First-principles data

Formula & System & Method & Result \\
\hline
dissociation of adsorbed NH$_{2}$NH into adsorbed NHNH and H on F-precovered Ru(0001) (9.8 F atoms per nm²) & 1.02 nm² cell & harmonic transition-state theory on RPBE//rev-vdW-DF2 & log10(k$_{f}$/s⁻¹) at 200 °C -4.8; log10(k$_{f}$/s⁻¹) at 300 °C -1.5; log10(k$_{f}$/s⁻¹) at 400 °C 0.8; log10 k$_{b}$ (s⁻¹ per site, unit coverages) at 300 °C 6.1 \\
Mo(321) surface reaction C$_{6}$H$_{6}$* + O* → c-CCHCHCHCHCH* + OH* & - & harmonic transition-state theory on RPBE//rev-vdW-DF2 & log10 of the site-normalized forward rate constant in s⁻¹ at unit coverages, 200 °C 1.5; log10 of the site-normalized forward rate constant in s⁻¹ at unit coverages, 300 °C 3.6; log10 of the site-normalized forward rate constant in s⁻¹ at unit coverages, 400 °C 5.0; log10 k$_{b}$ (s⁻¹ per site, unit coverages) at 300 °C 8.7 \\